First-principles data

ordered Sr₀.₅Ca₁.₅Li (P4mm, tetragonal), with the lattice vectors of SrCa₃Zn₂; r2SCAN+SOC; density of states within about 0.2 eV of the Fermi level 0.930 states/eV per atom
Nb-Cu compound NbCu₃ (P6₃/mmc, hexagonal); HSE06; density of states within about 0.2 eV of the Fermi level 0.670 states/eV per atom